1. zirconium(III) nitride (ZrN) in Fm-3m, Br hopping between interstitial positions, Br replacing N at rest, the N atom kicked out, gas reference HBr and H2 at 1 bar each, dilute, no compounds formed: PBEsol + harmonic transition-state theory on rescaled r2SCAN geometries and vibrations (remark: not checked against measurements; the small cell strains the interstitial, raising its energy; the small cell strains the saddle, raising its energy) base-10 logarithm of the permeability in atoms per meter per second at 100 °C -148.6, base-10 logarithm of the permeability in atoms per meter per second at 400 °C -74.9, base-10 logarithm of the permeability in atoms per meter per second at 800 °C -40.7
2. cuprite red copper oxide, substitutional Ir on the Cu site: DFT-HSE06 zero-phonon line for hole capture in charge state -1 1.44 eV, lattice reorganization energy λ (h⁺ capture, initial q = -1) 0.09 eV, PL band maximum ħω_max for radiative capture of a VBM hole in charge state -1 1.34 eV, luminescence band width at room temperature for capture of a hole by the defect with charge -1 0.16 eV
3. amorphous Al2O3 with 7.2 OH per nm², surface O atom (bonded to H and 2 Al, and to Hf of the adsorbate; donating an H bond to O; 1.3 Å below the adsorbate-free surface's top heavy atom) beside intact adsorbed Hf(OtBu)4, coverage 0.45 per nm²: PBEsol ΔSCF on r2SCAN+rVV10 geometries (remark: its lab check passed, but had no case like this; one small patch, and a learned potential made the glass; the surface is metastable, as it has a lower form; partly dissociated, with a bond stretched by over 18%; a bond of the surface opens) O 1s binding energy (referenced to the vacuum level of the adsorbate-free surface, calibrated to one measured line) 537.20 eV, XPS chemical shift of O 1s from the substrate component 1.16 eV
4. tetragonal SrTiO3 in I4/mcm, Re on Ti's site, charge 0, spin 3/2, about C4h symmetry, nucleus: Ti with 6 O at 1.93 to 1.96 Å, 3.92 Å from the atom with the most spin, mean of 6 alike: DD-PBE0 on HSE06 geometries (remark: not checked against measurements; some of the distortion may be the host's own) ⁴⁷Ti QCC -4.34 MHz
5. amorphous Ta2O5 surface with OH at an areal density of 4.7 nm⁻², surface Ta atom (bonded to 6 O; 3.8 Å below the adsorbate-free surface's top heavy atom) beside intact adsorbed MoO2Cl2, adsorbed at an areal density of 0.79/nm²: r2SCAN ΔSCF on r2SCAN+rVV10 geometries (remark: its lab check passed, but had no case like this; one small patch, and a learned potential made the glass; the surface is metastable, as it has a lower form; its calibration, in a metal, may not carry over; less sure for a transition metal in a compound) Ta 4f7/2 binding energy (referenced to the vacuum level of the adsorbate-free surface, calibrated to one measured line) 30.98 eV
6. gas-phase dissociative electron attachment e⁻ + Ti(tBu)(OMe)3 → Ti(OMe)3⁻ + tBu: r2SCAN-D4//ωB97X-D3(BJ) (remark: not checked against measurements) thermochemical threshold at 0 K 2.08 eV
7. amorphous In-Ga oxide (In:Ga = 1:5), metal with the most spin at an O vacancy (charge +1): LAK on r2SCAN geometries (remark: not checked against measurements; a learned potential made the glass; the isotropic part lacks core polarization; such forms are almost never the stable ones; some sites may ionize in a larger cell; some sites aren't minima in HSE06) average Fermi contact coupling A_iso of ⁶⁹Ga over the 22 sites where that is Ga 2108 MHz, lowest isotropic ⁶⁹Ga hyperfine coupling constant among 22 sites where that is Ga 1114 MHz, maximum Fermi contact coupling A_iso of ⁶⁹Ga over the 22 sites where that is Ga 4158 MHz, scatter (1σ) of the isotropic ⁶⁹Ga hyperfine coupling over 22 sites where that is Ga 860 MHz, isotropic ⁶⁹Ga hyperfine coupling (mean over the 19 sites where it's bonded to 3 O) 2181 MHz
8. Al3Sc (L12, Cu3Au structure type), Σ5 (310)[001] symmetric tilt GB, Zn on Sc site, optimal segregation site, A = 1.06 nm² per solute atom: DFT-r2SCAN closest Zn-Al separation at the solute atom 2.81 angstrom, closest Zn-Sc separation at the solute atom 2.89 angstrom, Zn solute charge from Bader analysis -0.36 e, zinc solute atomic volume from Voronoi analysis 20.1 Å3